First-principles data

Crystal, Space group, Method, Theoretical energy gap [eV]
AgCsSe, Cmcm, HSE06, 2.77
Sr6TiIr2O12, C2/m, HSE06, 0.78